First-principles data

1. strontium lead oxide (Sr3PbO4) [#221]: HSE06 electron effective mass 0.33 m_e
2. GaAlB2As4 [#44]: r2SCAN electron effective mass 0.21 m_e
3. Sn3O4 [P21/c], -1.5% uniaxial strain along [001]: LAK electron effective mass 0.52 m_e
4. strontium aluminum phosphide (SrAl2P2) [#194]: r2SCAN+D3(BJ) electron effective mass 0.40 m_e